B27 FeB, alternating spin-up and spin-down (010) planes by DFT (PBE) => ρ 6.955 g/cm^3, mean NN distance 1.965 Å; vs observed: FeB (Pnma): density 6.75 g/cm³
Al₅P₂As₃ (Imm2, No. 44) by DFT (r2SCAN) => ρ 3.201 g/cm^3, mean NN distance 2.402 Å, cell length a 3.956 Å, b 19.79 Å, lattice parameter c 5.589 Å, mean Al-site bond distance (CN = 4) 2.422 Å
Ta₄InAlC₂ (tantalum indium aluminum carbide) (P-6m2, No. 187) by DFT (PBE) => ρ 12.22 g/cm^3, mean NN distance 2.377 Å, cell length a 3.130 Å, lattice parameter c 14.25 Å, mean Ta-site bond distance (CN = 3) 2.188 Å
B2 ZrCu, under uniaxial strain of +0.5% in the [110] direction by DFT (r2SCAN) => ρ 7.447 g/cm^3, mean NN distance 2.816 Å, minimum first-shell coordination distance d_min of Zr 2.816 Å, longest Zr–neighbour distance in the first coordination sphere 2.823 Å, strain averaged over the two transverse directions -0.206 %; vs observed: unstrained ZrCu (amorphous, metallic glass): density 7.33 g/cm³
Sr₂HfFeO₆ (strontium hafnium iron oxide) (Fm-3m, No. 225), biaxially strained by +1.6% in the (001) plane by DFT (r2SCAN) => ρ 6.715 g/cm^3, mean NN distance 2.110 Å, minimum first-shell coordination distance d_min of Fe 1.893 Å, longest Fe–neighbour distance in the first coordination sphere 1.945 Å, out-of-plane strain normal to (001) 0.407 %
rock-salt LuS (Fm-3m), -2% biaxial strain in the (110) plane by DFT (PBEsol) => ρ 9.403 g/cm^3, mean NN distance 2.601 Å, minimum first-shell coordination distance d_min of S 2.601 Å, longest S–neighbour distance in the first coordination sphere 2.652 Å, out-of-plane strain normal to (110) 1.845 %
NiAuCuAl (F-43m) by DFT (PBE) => ρ 10.46 g/cm^3, mean NN distance 2.614 Å, cell length a 6.036 Å, mean Au-site bond distance (CN = 8) 2.614 Å
In₂Ga₃AlAs₆ (indium gallium aluminum arsenide) (P3m1, No. 156) by DFT (r2SCAN) => ρ 5.139 g/cm^3, mean NN distance 2.486 Å, cell length a 4.098 Å, lattice parameter c 20.34 Å, mean As-site bond distance (CN = 4) 2.522 Å
YAlO₃ (yttrium aluminum oxide) (Pnma, No. 62) by DFT (PBE) => ρ 5.215 g/cm^3, mean NN distance 1.989 Å, cell length a 5.383 Å, b 7.438 Å, lattice parameter c 5.213 Å, minimum nearest-neighbour distance for Al 1.920 Å; vs observed: density 5.35 g/cm³ (orthorhombic, single crystal, undoped), a = 3.68 Å (perovskite, cubic or pseudocubic cell, on the paper's own axes)
face-centered cubic Co by DFT (PBE) => ρ 8.958 g/cm^3, mean NN distance 2.491 Å, cell length a 3.522 Å, mean Co-site bond distance (CN = 12) 2.491 Å; vs observed: density 8.7 g/cm³ (β, fcc (A1), 291 K), a = 3.545 Å (α, fcc, above 422 C)
Mg₂BeS₂Se (P3m1, No. 156) by DFT (PBE) => ρ 2.612 g/cm^3, mean NN distance 2.312 Å, cell length a 3.889 Å, lattice parameter c 9.742 Å, mean Mg-site bond distance (CN = 4) 2.476 Å
In₂ScAlN₄ (indium scandium aluminum nitride) (Pm, No. 6) by DFT (PBE) => ρ 5.211 g/cm^3, mean NN distance 2.024 Å, cell length a 5.505 Å, b 3.433 Å, lattice parameter c 6.029 Å, conventional unit-cell parameter β 90.25 degrees